First-principles data

| crystal | space group | system | theory | remark | result |
|---|---|---|---|---|---|
| Ga5NAs4 | R3m, rhombohedral | - | GGA-PBE | - | D(E) averaged from about 0.2 eV below to about 0.2 eV above E_F 0.081 states/eV per atom |
| DyPtBi | F-43m, cubic | (001) biaxial strain, ε_∥ = +1%, ε_⊥ = 0 | GGA-PBE | doubtful: the cells may be in different spin or electronic states, so their differences needn't come from the stated change | D(E) averaged from about 0.2 eV below to about 0.2 eV above E_F 2.550 states/eV per atom; mean magnitude of the group velocity on the Fermi surface 0.626 10⁵ m/s; spin polarization around the Fermi energy -90.17 %; largest on-site spin moment 4.729 μ_B; energy difference ΔE with respect to the unstrained lattice -11.37 meV atom⁻¹; average in-plane stress (tensile positive) 1.594 GPa |
| TaWSi2C4 | P3m1, trigonal | -1.6% isotropic strain within the (0001) plane | GGA-PBE | - | D(E) averaged from about 0.2 eV below to about 0.2 eV above E_F 0.426 states/eV per atom; energy difference ΔE with respect to the unstrained lattice 8.103 meV atom⁻¹; average in-plane stress (tensile positive) -6.673 GPa |
| Al5N3As2 | I-4m2 | - | GGA-PBE | doubtful | D(E) averaged from about 0.2 eV below to about 0.2 eV above E_F 0.047 states/eV per atom |
| HfTi2V2N5 | R-3m, rhombohedral | uniaxial strain ∥ [0001]: +0.8% | GGA-PBEsol | - | D(E) averaged from about 0.2 eV below to about 0.2 eV above E_F 0.496 states/eV per atom; energy difference ΔE with respect to the unstrained lattice 0.627 meV atom⁻¹; uniaxial stress (+ tensile, − compressive) 2.883 GPa |
| Heusler MnNi2Al | - | [001] axis strained by +3%, remaining dimensions unchanged | GGA-PBEsol | - | D(E) averaged from about 0.2 eV below to about 0.2 eV above E_F 0.676 states/eV per atom; mean magnitude of the group velocity on the Fermi surface 4.311 10⁵ m/s; spin polarization around the Fermi energy -34.08 %; largest on-site spin moment 3.256 μ_B; energy difference ΔE with respect to the unstrained lattice 5.525 meV atom⁻¹; uniaxial stress (+ tensile, − compressive) 5.025 GPa |
| Sn2FeTaO6 | P4/mmm | - | GGA-PBEsol | - | D(E) averaged from about 0.2 eV below to about 0.2 eV above E_F 0.334 states/eV per atom; spin polarization around the Fermi energy -55.04 %; largest on-site spin moment 2.832 μ_B |
| ZrNb2MoN4 | Cm, monoclinic | +3% isotropic strain within the (100) plane | RPBE | - | D(E) averaged from about 0.2 eV below to about 0.2 eV above E_F 0.295 states/eV per atom |
| PtNi2Fe3 | P3m1, trigonal | keeping the CoNi2Fe3 lattice | GGA-PBE | doubtful: the cells may differ in a second way, such as a distortion that only some of them made, so their differences needn't come from the stated change | D(E) averaged from about 0.2 eV below to about 0.2 eV above E_F 0.979 states/eV per atom; spin polarization around the Fermi energy -34.95 %; largest on-site spin moment 2.655 μ_B |
| TiYAl2O6 | P4/mmm, tetragonal | under an applied pressure of 20 GPa | GGA-PBE | - | D(E) averaged from about 0.2 eV below to about 0.2 eV above E_F 0.232 states/eV per atom; spin polarization around the Fermi energy 99.44 %; largest on-site spin moment 0.970 μ_B |
| BaSrV2O6 | Fm-3m | - | GGA-PBEsol | - | D(E) averaged from about 0.2 eV below to about 0.2 eV above E_F 0.330 states/eV per atom |
| Al | - | +2% isotropic strain within the (001) plane | WC | - | D(E) averaged from about 0.2 eV below to about 0.2 eV above E_F 0.394 states/eV per atom; mean magnitude of the group velocity on the Fermi surface 15.05 10⁵ m/s |
| SnCd3Se2Te2 | P4mm, tetragonal | +2% isotropic strain within the (001) plane | r2SCAN+rVV10 | - | D(E) averaged from about 0.2 eV below to about 0.2 eV above E_F 0.168 states/eV per atom |
| TaS2 | - | sheet | r²SCAN | - | D(E) averaged from about 0.2 eV below to about 0.2 eV above E_F 0.740 states/eV per atom |
| CoNiGeSi | Pmc21, orthorhombic | uniaxial strain ∥ [100]: +1.5% | r²SCAN | - | D(E) averaged from about 0.2 eV below to about 0.2 eV above E_F 0.302 states/eV per atom |
| GaAlNAs | P3m1 | - | RPBE | - | D(E) averaged from about 0.2 eV below to about 0.2 eV above E_F 0.099 states/eV per atom |